Simulation summary

P bound to a monovacancy in cubic Al (Fm-3m) (P next to 12 Al) was studied in DFT (r2SCAN), where its shortest P-Al distance equals 2.81 Å and its distance of P from the nearest ideal Al site (a vacated one) equals 0.00 Å.